Calculated properties

Crystal & Symmetry & Case & Functional & Remark & Mean electron effective mass [m_e] \\
\hline
Al2S5SeZn3 & R3, No. 146 & - & DFT (PBEsol) & - & 0.21 \\
yttrium niobium oxide Y3NbO7 & Pnma, No. 62 & - & r2SCAN meta-GGA & doubtful & 2.03 \\
Ga2InSe2Te & - & 2D sheet, +3% in-plane uniaxial strain perpendicular to the shortest lattice vector & DFT (PBEsol) & - & 0.15 \\
OSeZn2 & P-4m2, No. 115 & - & HSE06 hybrid DFT & - & 0.15 \\